First-principles data

When a titanium monovacancy in anatase TiO2 (space group No. 141) (net spin 0 μB at charge -2 and 1 μB at charge -3, in a metastable form at charge -2) is calculated with DD-r2SCAN (remark: one charge is never the lowest (negative U); a lower electronic state was found; one vibration describes it poorly; from an extrapolated curve; such values missed their lab check), the Huang–Rhys factor S for relaxation in charge state -3 from the geometry of charge state -2 is 110.
We ran r²SCAN on oxygen-site nitrogen in monoclinic ZrO2 (space group No. 14) (on the O site with 3 Zr neighbours at a mean 2.09 Å, net spin 0 μB at charge +3 and 1 μB at charge +2, in a metastable form at charge +2) (remark: one charge is never the lowest (negative U); the spin is unsure; a lower electronic state was found; one vibration describes it poorly; such values missed their lab check) and found that its Huang–Rhys factor S for relaxation in charge state +3 from the geometry of charge state +2 is 21, its effective vibrational energy ħΩ of the charge +3 state along the +3/+2 configuration coordinate is 65 meV and its effective vibrational energy ħΩ of the charge +2 state along the +3/+2 configuration coordinate is 34 meV.
When S on O's site next to Zr on Si's site in alpha-quartz SiO2 (space group P3221) (net spin 1 μB at charge +3 and 0 μB at charge +2, in a metastable form at charge +2) is calculated with DD-r2SCAN (remark: it has rearranged away from the named sites; an unsure charge correction; one vibration describes it poorly; such values missed their lab check), the Huang–Rhys factor S for relaxation in charge state +3 from the geometry of charge state +2 is 75, the effective vibrational energy ħΩ of the charge +3 state along the +3/+2 configuration coordinate is 23 meV, the Huang–Rhys factor S for relaxation in charge state +2 from the geometry of charge state +3 is 51, the effective vibrational energy ħΩ of the charge +2 state along the +3/+2 configuration coordinate is 25 meV, the FWHM at 0 K of the luminescence from electron capture by a centre of charge +3 is 0.50 eV and the FWHM at 0 K of the luminescence from hole capture by a centre of charge +2 is 0.52 eV.
We ran HISS on gallium-site aluminum complexed with interstitial oxygen in InGaZnO4 (space group No. 10) (with its cations ordered, net spin 0 μB at charge +2 and 1 μB at charge +1) (remark: one vibration describes it poorly; from an extrapolated curve; such values missed their lab check) and found that its Huang–Rhys factor S for relaxation in charge state +2 from the geometry of charge state +1 is 63 and its Huang–Rhys factor S for relaxation in charge state +1 from the geometry of charge state +2 is 150.
We ran HISS on indium-site magnesium complexed with an indium monovacancy in bixbyite In2O3 (space group No. 206) (on the In site with 6 O neighbours at a mean 2.18 Å and the In site with 6 O neighbours at a mean 2.19 Å, net spin 2 μB at charge 0 and 1 μB at charge -1) (remark: one vibration describes it poorly; such values missed their lab check) and found that its Huang–Rhys factor S for relaxation in charge state 0 from the geometry of charge state -1 is 55, its effective vibrational energy ħΩ of the charge 0 state along the 0/-1 configuration coordinate is 25 meV, its Huang–Rhys factor S for relaxation in charge state -1 from the geometry of charge state 0 is 63 and its effective vibrational energy ħΩ of the charge -1 state along the 0/-1 configuration coordinate is 30 meV.
When the nitrogen interstitial in HfZrO4 (space group No. 7) (net spin 0 μB at charge +1 and 1 μB at charge 0) is calculated with r²SCAN (remark: one vibration describes it poorly; from an extrapolated curve; such values missed their lab check), the Huang–Rhys factor S for relaxation in charge state 0 from the geometry of charge state +1 is 110.
We ran HISS on the hydrogen interstitial in ZnSe (net spin 0 μB at charge +1 and 1 μB at charge 0) (remark: a lower electronic state was found; one charge is never the lowest (negative U); one vibration describes it poorly; such values missed their lab check) and found that its Huang–Rhys factor S for relaxation in charge state +1 from the geometry of charge state 0 is 130, its effective vibrational energy ħΩ of the charge +1 state along the +1/0 configuration coordinate is 24 meV and its effective vibrational energy ħΩ of the charge 0 state along the +1/0 configuration coordinate is 24 meV.